Simulation summary

- NaErS2 in R-3m, interstitial S: r²SCAN with HSE06 band edges unpaired electron number in the q = +2 state 0.00, unpaired electron number in the q = +1 state 1, unpaired electron number in the q = 0 state 0.00, unpaired electron number in the q = -2 state 0.00
- rutile GeO₂, Heᵢ migration, net charge 0: r2SCAN migration barrier Em in the [0 0 1] direction 0.16 eV, upper bound to the energy barrier for migration in three dimensions 2.00 eV
- triclinic FeSi₄P₄ in No. 1, C_P, Wyckoff position 1a at (0.76, 0.64, 0.56), chemical potentials most favourable to the defect: r²SCAN with HSE06 band edges (remark: further charges may be stable) defect formation energy ΔHD,q (q = +1, EF = EV) 2.36 eV, defect formation energy ΔHD,q (q = -1, EF = EV) 2.44 eV
- trigonal Ca₃SeS₂ in No. 164, V_Ca, Wyckoff position 1a at (0, 0, 0), chemical potentials most favourable to the defect: r²SCAN with HSE06 band edges energy of defect formation with the Fermi level at the gap centre 1.00 eV
- wurtzite ZnSe in P63mc, (11-20) surface, ending in ZnSe over ZnSe, from the bulk band edges: HSE06 electron affinity 3.8 eV [measured: ZnSe (F-43m): electron affinity 4.09 eV (300 K)]
- (112)-oriented tetragonal BaMnAsF surface in No. 129, terminated by BaAs over Mn₂F₂, from the bulk band edges: HSE06 ionization energy 4.0 eV
- orthorhombic ZrSi₂ in No. 63, isolated La solute atom: r2SCAN (remark: it replaces Zr; with a chemical potential of -1.97 eV for the replaced atom) solution energy E_sol (elemental solute reference) -0.15 eV
- tetragonal HgBeTe₂ in No. 122, V_Hg: r²SCAN+rVV10 with HSE06 band edges E(0/2-) - E_VBM 0.24 eV, E_CBM - E(0/2-) 1.67 eV
- BiAuCl4 in C2/c: HSE06 theoretical monolayer energy gap 3.90 eV
- triclinic CuNiF₅ in No. 2: r2SCAN magnetic moment 0.3 μB per atom
- monoclinic ordered Hg₀.₅Zn₀.₅S in No. 8, F_S, Wyckoff position 2a at (0.67, 0, 0.52), chemical potentials most favourable to the defect: r²SCAN with HSE06 band edges defect formation energy ΔHD,q (q = +1, EF = EV) -0.20 eV, defect formation energy ΔHD,q (q = -1, EF = EV) 2.39 eV, defect formation energy ΔHD,q (q = -2, EF = EV) 4.89 eV
- bixbyite Y₂O₃, Al_Y-Oᵢ associate: HSE06 complex binding energy (positive if bound) for Al_Y⁺ + Oᵢ⁺ -> (Al_Y–Oᵢ)²⁺ 1.20 eV, complex binding energy (positive if bound) for Al_Y⁰ + Oᵢ⁰ -> (Al_Y–Oᵢ)⁰ 0.81 eV, complex binding energy (positive if bound) for Al_Y⁰ + Oᵢ²⁻ -> (Al_Y–Oᵢ)²⁻ 0.20 eV
- Ti2RhIrAs2 in Pm, N on As's site, site 1b at 0.12 0.5 0.88: r²SCAN with HSE06 band edges E(0/-) - E_VBM 0.93 eV, E_CBM - E(0/-) 0.79 eV, E(-/2-) - E_VBM 1.02 eV, E_CBM - E(-/2-) 0.71 eV, E(2-/3-) - E_VBM 1.13 eV, E_CBM - E(2-/3-) 0.60 eV
- (100)-oriented β-SbO₂ surface, terminated by half a layer of Sb over O, from the bulk band edges: r2SCAN electron affinity 3.3 eV
- monoclinic GaVO₄ in No. 12, v_O, Wyckoff 4i, x = 0.14, y = 0, z = 1.0, growth conditions giving the defect its lowest formation energy: r²SCAN with HSE06 band edges defect formation energy ΔHD,q (q = +2, EF = EV) -3.50 eV, defect formation energy ΔHD,q (q = +1, EF = EV) -1.00 eV
- tetragonal BaLa₂PtO₅ in No. 127, Hᵢ: r²SCAN with HSE06 band edges emission FWHM at 300 K for hole capture in charge state -1 0.64 eV